According to LAK, the NaCl-type magnesium selenide (110) surface (film thickness 7.8 Å) has an ionization potential of 5.5 eV.
At the PBE+D3 level, a sheet of 4H-SnS2 (P63mc) (2 layers) shows an ionization potential of 6.8 eV. Experiment gives SnS2 (P-3m1) an ionisation energy of 6.44 eV (single crystal, 300 K, slight surface contamination, possible band bending, XPS).